Computed values

compound  space group  system  method  theoretical energy band gap [eV]
LaTaO₂Te₂  R3̄m, no. 166  -  GGA-PBEsol  0.00
Ga₅P₂As₂Sb  Cm, no. 8  +2% biaxial strain in the (001) plane  GGA-PBEsol  0.40